First-principles data

Formula & Case & Functional & Hirshfeld spin population on the dimethyl ether ligand \\
\hline
gaseous ScCl3(OMe2)⁻ & doublet, anion of: trichloro(dimethyl ether)scandium & ωB97X-D3(BJ) & 0.06 \\